Calculations on the (100) face of zircon-type gadolinium orthovanadate (3.6 Å thin film) with HSE06 hybrid DFT yield a largest atomic spin magnetic moment of 6.927 μB. With vdW-DF2, we obtain for MgCr2Te4 [I41/amd] a largest atomic spin magnetic moment of 2.935 μB. With HSE06 hybrid DFT, we obtain for the (110) face of BaRu2O8 [C2/m, monoclinic] (9.4 Å thin film) a largest atomic spin magnetic moment of 0.448 μB. With HSE06 hybrid DFT, we obtain for IrNi3Cu2 [P-3m1, trigonal] (remark: doubtful) a largest atomic spin magnetic moment of 1.176 μB.